{"formula": "lone Ti atom on a substrate-free pristine 1H-WSe2 single layer", "xc": "rev-vdW-DF2 on r2SCAN+rVV10 geometries", "remark": "the same calculation in r2SCAN+rVV10 missed its lab check; a lower state that displaces an atom of the sheet isn't counted", "Eb at the lowest-energy site, relative to the free atom (positive = bound) [eV]": 2.08}
{"formula": "Na + Bi system (two neutral atoms in free space)", "case": "ΔE = E_pair − ΣE_atom, lowest electronic state identified", "xc": "scalar-relativistic ωB97M-V", "remark": "not checked against measurements; lacks spin-orbit coupling, which matters here", "pair interaction energy at an interatomic distance of 2.6 Å [eV]": -0.971}